Calculated properties

InSn5 in P-1
functional: r2SCAN
permittivity at 633 nm (ε1): -41
permittivity at 633 nm (ε2): 35

TiFe2P2 in P-3m1
functional: r2SCAN
permittivity at 633 nm (ε1): 2.9
permittivity at 633 nm (ε2): 18

Ag2CuIn in I-4m2
functional: r2SCAN
permittivity at 633 nm (ε1): -12
permittivity at 633 nm (ε2): 8.6

Sc3Ru in Immm
functional: r2SCAN
permittivity at 633 nm (ε1): 4.9
permittivity at 633 nm (ε2): 16